Computed values

Q: What does HSE06 give for AlGa2O4 [C2/m]?
A: The calculated least direct gap is 4.73 eV.

Task: estimate the r2SCAN result for chalcopyrite SnZnN2.
Answer: calculated least direct gap 0.40 eV

Q: What does r2SCAN give for Ti3Sb4O12 [I-43d]?
A: The bulk modulus is 28 GPa.

Q: What does r2SCAN give for Nb2TaTi [Fm-3m]?
A: The volume is 17.8 Å³ per atom.

Task: estimate the G₀W₀@r2SCAN result for CdGe2Se [Pmn21] (start: r²SCAN, carriers: electrons).
Answer: electron mass by G0W0, in the lightest direction 0.05 mₑ, electron mass by G0W0, in the heaviest direction 0.07 mₑ, assured density-of-states mass of the electrons by G0W0 0.06 mₑ, complexity factor of the electrons by G0W0 0.9 and assured complexity factor of the electrons by G0W0 0.9

Q: What does r2SCAN+U give for PdNi3Tl4O14(11-20) surface [R-3m] (NM calculation)?
A: The ionization potential is 5.29 eV.

Q: What does r2SCAN give for Al2Cd2Ac [I4/mmm]?
A: The volume is 24.2 Å³ per atom.

Task: estimate the r2SCAN result for YInAl [P63/mmc].
Answer: density 5.55 g/cm³, energy above competing phases 52 meV/atom, cohesive energy 3.90 eV/atom and states at Fermi level 0.38 per eV per atom

Task: estimate the r2SCAN result for Sc3Se4 [Pm-3m].
Answer: shear modulus 52 GPa and Young's modulus 128 GPa

Task: estimate the r2SCAN result for Hf4Ni4Ga2SbAs [I-4].
Answer: bulk modulus 147 GPa

Task: estimate the r2SCAN result for Re2CaO8 [P-3].
Answer: calculated band gap 4.66 eV

Task: estimate the r2SCAN+U result for ordered Sn0.5Ge0.5O2 [Cmmm] (NM calculation).
Answer: shear modulus 118 GPa and Young's modulus 302 GPa

Q: What does r2SCAN give for CaSiN2 [Pna21]?
A: The bulk modulus is 143 GPa.

Task: estimate the r2SCAN+rVV10 result for SnCo2Hf2Te [P-4m2].
Answer: density 11.00 g/cm³, energy above competing phases 6 meV/atom and cohesive energy 5.48 eV/atom

Task: estimate the r2SCAN result for ThAl3C3 [P63/mmc].
Answer: formation energy -0.33 eV per atom

Q: What does r2SCAN's bands fitted to HSE06's (with spin-orbit coupling) give for Se3S [P3121] (temperature: 600, bands: hse06, carriers: holes, doping: 19)?
A: The band gap of the bands used, in HSE06 with spin-orbit coupling is 2.20 eV.

Q: What does r2SCAN+rVV10 give for GaCd2CuTe4 [I-4]?
A: The volume is 30.5 Å³ per atom.

Q: What does r2SCAN give for GaCa4LiAs4 [P21]?
A: The net magnetic moment is 0.00 μB per atom.

Q: What does r2SCAN+rVV10 give for the (331) surface of Cs2RbAsTe3 [C2/c] (remark: perhaps lowered by a distortion)?
A: The surface energy is 0.31 J/m².

Q: What does r2SCAN give for V2TiN3 [R-3m]?
A: The density is 6.02 g/cm³, the energy above competing phases is 127 meV/atom, the cohesive energy is 6.16 eV/atom and the states at Fermi level is 0.48 per eV per atom.

Task: estimate the r2SCAN+rVV10 result for Sn2Rh3Zr3Li3Si [Imm2].
Answer: density 7.57 g/cm³, energy above competing phases 33 meV/atom and cohesive energy 5.16 eV/atom

Task: estimate the r2SCAN result for Sc3NaO3N [Pm-3m].
Answer: least plasma energy over polarisations 4.31 eV, ratio of the second-greatest to the greatest of the three principal plasma energies 1, share of sunlight that a flat surface absorbs 49 %, transmittance of daylight through a film 10 nm thick 94 %, plasmonic quality −ε1/ε2 at 633 nm 1.24 and reflectance at 633 nm 52 %

Q: What does r2SCAN, harmonic give for Cs2Al2OSe3 [P-1]?
A: The lowest optical phonon at Γ (negative if imaginary) by r2SCAN is 9 cm⁻¹, the highest phonon at Γ without the LO shift by r2SCAN is 743 cm⁻¹, the lowest phonon among the waves that double the cell (negative if imaginary) by r2SCAN is 11 cm⁻¹, the most imaginary phonon (negative, or 0 if there is none) by r2SCAN is 0 cm⁻¹, the top of the phonon spectrum by r2SCAN is 748 cm⁻¹ and the mean phonon frequency by r2SCAN is 203 cm⁻¹.

Task: estimate the r2SCAN result for Ta2ZrMg5N8 [P-1].
Answer: density 6.71 g/cm³ and cohesive energy 5.66 eV/atom